DFT (r2SCAN) predicts that Sr4Pd3Cu (Pmm2, No. 25) has an interband ε_2 at 0.5 eV of 15, an interband ε_2 at 0.75 eV of 22, an interband ε_2 at 1 eV of 24, an interband ε_2 at 1.25 eV of 19, an interband ε_2 at 1.5 eV of 15 and an interband ε_2 at 2 eV of 12. DFT (r2SCAN) predicts that Ca2PtZn (P21/m, No. 11) has an interband ε_2 at 0.5 eV of 47, an interband ε_2 at 0.75 eV of 32, an interband ε_2 at 1 eV of 24, an interband ε_2 at 1.25 eV of 19, an interband ε_2 at 1.5 eV of 12 and an interband ε_2 at 2 eV of 11. DFT (r2SCAN) predicts that ScAu4 (I4/m, No. 87) has an interband ε_2 at 3 eV of 13 and an interband ε_2 at 5 eV of 7.3. DFT (r2SCAN) gives Ag7Zn2Ga3 (P2/m, No. 10) an interband ε_2 at 0.5 eV of 151, an interband ε_2 at 0.75 eV of 76, an interband ε_2 at 1 eV of 49, an interband ε_2 at 1.25 eV of 39, an interband ε_2 at 1.5 eV of 27 and an interband ε_2 at 2 eV of 14. DFT (r2SCAN) gives YbBe2H6 (P-1) an interband ε_2 at 0.5 eV of 4.5, an interband ε_2 at 0.75 eV of 5.1, an interband ε_2 at 1 eV of 3.7, an interband ε_2 at 1.25 eV of 2.3, an interband ε_2 at 1.5 eV of 1.8 and an interband ε_2 at 2 eV of 1.7. DFT (r2SCAN) predicts that ZrMoSi (Pnma, No. 62) has an interband ε_2 at 3 eV of 20 and an interband ε_2 at 5 eV of 9.7. DFT (r2SCAN) gives Y3ZnIn2 (P4/mmm) an interband ε_2 at 3 eV of 13 and an interband ε_2 at 5 eV of 5.0. DFT (r2SCAN) predicts that HfZrSbP (P-3m1, No. 164) has an interband ε_2 at 3 eV of 17 and an interband ε_2 at 5 eV of 8.9. DFT (r2SCAN) predicts that Mg5InGa (C2/c, No. 15) has an interband ε_2 at 0.5 eV of 87, an interband ε_2 at 0.75 eV of 63, an interband ε_2 at 1 eV of 59, an interband ε_2 at 1.25 eV of 62, an interband ε_2 at 1.5 eV of 51 and an interband ε_2 at 2 eV of 25. DFT (r2SCAN) predicts that CaIrGe2 (Immm, No. 71) has an interband ε_2 at 3 eV of 9.4 and an interband ε_2 at 5 eV of 9.0. DFT (r2SCAN) gives W2Pd3Pt4 (C2/m, No. 12) an interband ε_2 at 0.5 eV of 37, an interband ε_2 at 0.75 eV of 40, an interband ε_2 at 1 eV of 47, an interband ε_2 at 1.25 eV of 45, an interband ε_2 at 1.5 eV of 39 and an interband ε_2 at 2 eV of 35. DFT (r2SCAN) gives Ag2ZnAl (P2/m, No. 10) an interband ε_2 at 0.5 eV of 40, an interband ε_2 at 0.75 eV of 35, an interband ε_2 at 1 eV of 32, an interband ε_2 at 1.25 eV of 29, an interband ε_2 at 1.5 eV of 26 and an interband ε_2 at 2 eV of 20. DFT (r2SCAN) gives Y6Mg23Rh (Fm-3m, No. 225) an interband ε_2 at 3 eV of 8.3 and an interband ε_2 at 5 eV of 2.7. DFT (r2SCAN) gives YNiIn (P-62m, No. 189) an interband ε_2 at 0.5 eV of 35, an interband ε_2 at 0.75 eV of 32, an interband ε_2 at 1 eV of 34, an interband ε_2 at 1.25 eV of 21, an interband ε_2 at 1.5 eV of 19 and an interband ε_2 at 2 eV of 18. DFT (r2SCAN) predicts that Sc5TeSe5 (C2/m, No. 12) has an interband ε_2 at 0.5 eV of 33, an interband ε_2 at 0.75 eV of 9.1, an interband ε_2 at 1 eV of 4.9, an interband ε_2 at 1.25 eV of 3.5, an interband ε_2 at 1.5 eV of 2.9 and an interband ε_2 at 2 eV of 1.5. r2SCAN+rVV10 predicts that Sn3Se4 (R-3m, No. 166) has an interband ε_2 at 0.5 eV of 57, an interband ε_2 at 0.75 eV of 28, an interband ε_2 at 1 eV of 12, an interband ε_2 at 1.25 eV of 5.2, an interband ε_2 at 1.5 eV of 2.1 and an interband ε_2 at 2 eV of 5.6.